When MoTa2VO8 (space group Cm) is calculated with DFT-PBE, the nearest-neighbor distance averaged over V atoms is 1.897 Å and the nearest-neighbor distance averaged over Ta atoms is 1.896 Å.